Computed values

## P-1 Ca2V2O7(101) on P63mc CuI(11-20)
r²SCAN+rVV10 results
W_sep: 0.43 J m-2
minimum interfacial distance: 1.97 Å
potential step due to the interface dipole: -0.66 eV

## ScIr₂/H-terminated diamond(001) contact
r²SCAN with HSE06 band edges results
remark: this method failed its lab check
n-type SBH: 4.19 eV
p-type SBH: 1.11 eV

## Pnma NiSi(111)/P6₃/mmc AuSn(0001)
r²SCAN+rVV10 results
W_sep: 2.27 J m-2
minimum interfacial distance: 2.39 Å
Φ(NiSi) − Φ(AuSn): 0.04 eV

## Cmcm SrSn(010) on R3m InSe(0001)
r²SCAN+rVV10 results
minimum interfacial distance: 3.21 Å
potential step due to the interface dipole: -1.85 eV

## Pnma YScO3(100) on F-43m AlP(110)
r²SCAN+rVV10 with HSE06 band edges results
VBO (YScO₃ relative to AlP): -2.14 eV
CBO (YScO₃ relative to AlP): 1.90 eV

## Pnma MoO₃(100) grown on P4/mmm Ca₃BN₃(100)
r²SCAN+rVV10 with HSE06 band edges results
VBO (MoO₃ relative to Ca₃BN₃): -3.19 eV
CBO (MoO₃ relative to Ca₃BN₃): -1.28 eV

## Ir(111) on SnO2(110) (rutile structure)
r²SCAN+rVV10 with HSE06 band edges results
n-type SBH: 0.26 eV

## Sc₃Si₅/AlGaSb₂(110) contact
DFT-r2SCAN results
interfacial energy σ: 0.50 J m-2

## ZrN/GaN(10-10) contact
r²SCAN with HSE06 band edges results
remark: this method failed its lab check
n-type SBH: 0.32 eV
p-type SBH: 2.84 eV

## 4H SiC(11-20) grown on P2₁/c TaON(100)
r²SCAN+rVV10 with HSE06 band edges results
VBO (SiC relative to TaON): 1.13 eV
CBO (SiC relative to TaON): 1.20 eV

## Mn₃Al/a-ZrO₂ interface
r²SCAN with HSE06 band edges results
remark: a learned potential made the glass; doubtful
p-type SBH: 3.985 eV

## monolayer GeS on Sb(0001)
r²SCAN+rVV10 with HSE06 band edges results
remark: this method failed a lab check: a barrier's change between two contacts, against spectra
n-type SBH: 1.144 eV
p-type SBH: 1.255 eV

## Ir(001)/Na₂O(111) stack
r²SCAN+rVV10 with HSE06 band edges results
n-type SBH: 2.59 eV

## MgIn on Ge(110)
DFT-r2SCAN results
interfacial energy σ: 0.46 J m-2

## monolayer SnO on Ti(11-20)
r²SCAN+rVV10 with HSE06 band edges results
remark: the sheet didn't stay whole; this method failed a lab check: a barrier's change between two contacts, against spectra
n-type SBH: 1.956 eV
p-type SBH: 2.032 eV

## P6₃/mmc MnTe(10-10) grown on I4/mcm BaTe₂(112)
r²SCAN+rVV10 with HSE06 band edges results
VBO (MnTe relative to BaTe₂): 0.11 eV
CBO (MnTe relative to BaTe₂): 0.10 eV

## F-43m CdSe(110) grown on I-42d CuAlTe₂(110)
r²SCAN+rVV10 with dielectric-dependent hybrid r²SCAN band edges results
VBO (CdSe relative to CuAlTe₂): -1.15 eV

## P-3m1 Ge₂Sb₂Te₅(0001)/P2₁ HfZrO₄(001) [ferroelectric hafnia (100)]
r²SCAN+rVV10 results
W_sep: 0.35 J m-2
minimum interfacial distance: 3.15 Å
potential step due to the interface dipole: -0.24 eV

## TaSi2 on GaN(000-1)
DFT-r2SCAN results
interfacial energy σ: 1.62 J m-2

## P63/mmc Ti2GaN(0001) on Ia-3 Ho2O3(100)
r²SCAN+rVV10 results
minimum interfacial distance: 1.99 Å
potential step due to the interface dipole: 1.13 eV

## Mo₃Ta/a-HfSiO₄ interface
r²SCAN with HSE06 band edges results
remark: a learned potential made the glass; doubtful
p-type SBH: 4.562 eV

## Fm-3m Cu(110) on F-43m AlSb(110)
r²SCAN+rVV10 results
remark: this method failed a lab check: work of separation
W_sep: 2.20 J m-2

## Fm-3m HfN(100)/I-42d CuPN₂(101)
r²SCAN+rVV10 results
remark: this method failed a lab check: work of separation
W_sep: 2.71 J m-2

## P6/mmm AlB₂(10-12)/Fm-3m HoS(100)
r²SCAN+rVV10 results
W_sep: 2.08 J m-2
minimum interfacial distance: 2.53 Å
Φ(AlB₂) − Φ(HoS): 2.63 eV